DFT results

Compound, Symmetry, Method, Shear modulus [GPa], Young's modulus (Y) [GPa], Poisson's ratio, D_calc [g/cm^3], Bulk modulus (K) [GPa], Universal anisotropy index A^U
Hf2ZrNi4As4, No. 6, r2SCAN, 68.6, 178, 0.30, 9.32, 146, 0.10